Simulation summary

## Hf2Zr2NbN5 [R3m], P substituting for N (next to 3 Hf and 3 Nb), 1 in 20
PBE results
remark: doubtful
substitution energy: 2.2 eV

## Nb₂WMoSe₈ [Pmm2]
r²SCAN+rVV10 results
N(E) within ~0.4 eV of E_F: 0.396 states/eV per atom

## Al₂NP(112̄0) surface [R3m], d_slab = 6.9 Å
PBEsol results
surface formation energy: 0.6 J m-2

## MnNiTi₂O₆ [R3], vanadium atom occupying a Ti lattice site (site 1 of 2), site fraction 1/8
MS2 results
remark: not the ground state
calculated largest energy gap near the Fermi level: 0.453 eV
calculated electronic gap between occupied and empty levels: 0.000 eV